DFT-HSE06 run on open-framework Si (Si24) [Cmcm], +2.25% shear strain between [010] and [001] finished: min. optical phonon freq. at Γ (imag. as negative) = 61.20 1/cm
DFT-r2SCAN run on Mo3N2 [R-3m] finished: heat of formation = -0.4 eV/atom
DFT (LDA) run on ZrMoS4 [Cm] finished: electronic DOS in a window of about ±0.2 eV centered on the Fermi energy = 0.609 states/eV per atom
rSCAN run on SeS3 [P1] finished: computed band gap Eg = 1.8 eV
PET-OMat-S+D3(BJ) (machine-learned potential) run on Mg2ZnTe3 [Cmc21] finished: volume per atom = 31 Å³ per atom
DFT-PBEsol run on ordered Zr2Si0.25Ge0.75 [P422] finished: longitudinal wave speed cL in a polycrystal = 5.960 km s⁻¹, vt (polycrystal) = 3.558 km s⁻¹, θD from elastic constants = 437.1 K
r2SCAN+rVV10 run on MnLi5 [Cmmm], on the lattice of MnPt5 finished: net magnetization = 0.7 μ_B/atom
DFT-PBEsol run on Mn4Zn3GaPb4 [Amm2] (remark: not the ground state) finished: min. optical phonon freq. at Γ (imag. as negative) = 45.23 1/cm
DFT-r2SCAN run on CsCd4P3 [P4/mmm] finished: heat of formation = -0.3 eV/atom
DFT-PBEsol run on VNiIrPt [Pmmm] finished: volume per atom = 13 Å³ per atom
DFT-r2SCAN run on Au9InSb2 [P-3m1] finished: computed band gap Eg = 0.0 eV
LAK run on BaCu2Si2N [Fmmm] finished: electronic DOS in a window of about ±0.4 eV centered on the Fermi energy = 0.294 states/eV per atom
PBEsol+U run on CaSc2TiO6 [R-3] finished: volume per atom = 13 Å³ per atom
EAM (force field) run on Ta2CoAl3 [R-3m], +0.5% uniaxial strain along [11-20] (remark: doubtful: it relaxed to a cell whose proportions differ from the given one's by over 8%) finished: volume per atom = 16 Å³ per atom
DFT-PBEsol run on AgAlSe2 (silver aluminium selenide) [P4_2/m] finished: computed band gap Eg = 2.3 eV; vs observed: AgAlSe2 (chalcopyrite, I-42d): band gap = 2.55 eV
DFT-PBEsol run on Cu3SbTe4 [I-42m] finished: elastic modulus C33 = 73.29 GPa, elastic modulus C44 = 24.96 GPa, ν_VRH = 0.355, longitudinal wave speed cL in a polycrystal = 3.617 km s⁻¹, vt (polycrystal) = 1.715 km s⁻¹, θD from elastic constants = 191.1 K
SevenNet-l3i5 (machine-learned potential) run on Ni2CoGa [F-43m] finished: heat of formation = -0.2 eV/atom
RS-DDH run on CdZnSi2SbP3 [P1], at 2 GPa finished: computed band gap Eg = 1.5 eV
DFT-PBEsol run on ZrMo5C6 [P4/mmm] finished: min. optical phonon freq. at Γ (imag. as negative) = 72.43 1/cm
DFT-PBEsol run on SC16 gallium(III) arsenide [Pa-3], +3% uniaxial strain along [001] finished: min. optical phonon freq. at Γ (imag. as negative) = 60.37 1/cm
DFT-PBEsol run on SrSnF6 [Fm-3m] (remark: without LO-TO splitting) finished: highest optical phonon frequency at Γ = 597 1/cm
BEEF-vdW run on AlB [R-3m] finished: volume per atom = 11 Å³ per atom
DFT (LDA) run on ordered In0.25Al0.75Sb [P-43m] finished: volume per atom = 30 Å³ per atom
DFT-PBEsol run on NaHSeO4 (sodium hydrogen selenate) [I-4] finished: computed band gap Eg = 3.2 eV
vdW-DF-cx run on TiAgInSn [Pmmm], on the lattice of ZrAgInSn finished: electronic DOS in a window of about ±0.2 eV centered on the Fermi energy = 0.551 states/eV per atom, average Fermi velocity = 4.191 10⁵ m/s
DFT-PBEsol run on AgYSn2 [P4/mmm], on the lattice of MgYSn2 (remark: doubtful) finished: average Fermi velocity = 6.384 10⁵ m/s
PET-MAD-S 1.6+D3(BJ) (machine-learned potential) run on K4InBr5 [I4/m] finished: volume per atom = 35 Å³ per atom
r2SCAN+D3(BJ)-ATM run on KRb3Br4F4 [Amm2] finished: hole conductivity effective mass (directional harmonic mean) = 2.056 m0
DFT-r2SCAN run on Ta2V2CN [P3m1], on the lattice of Ta2Nb2CN finished: out-of-plane (c-axis) ρλ product = 14.51 10⁻¹⁶ Ω m²
HISS+SOC run on SrSn4S5 [Immm] finished: computed band gap Eg = 0.6 eV
SOGGA run on ZrGa2 [P6/mmm], +3% shear strain between [0001] and [11-20] (remark: doubtful) finished: average Fermi velocity = 4.905 10⁵ m/s
r2SCAN+rVV10+SOC run on Sc2HfN2 [R-3m] finished: electronic DOS in a window of about ±0.2 eV centered on the Fermi energy = 0.519 states/eV per atom